DFT-r2SCAN predicts that Ga substituting for Ge (site 1 of 3) in La2Pd3AgGe4 (space group C222) (1 in 12) has a lattice constant a of 6.204 Å, a lattice constant b of 6.212 Å, a lattice constant c of 10.28 Å, a mean distance from the doped site to its 4 nearest neighbours of 2.531 Å and a change in volume per atom of -0.110 %.
rev-vdW-DF2 gives Co substituting for Ge in GeSb2Te4 (space group R3m) (1 in 4) a lattice constant a of 4.195 Å, a lattice constant c of 42.07 Å, a mean distance from the doped site to its 3 nearest neighbours of 2.615 Å and a change in volume per atom of -3.666 %.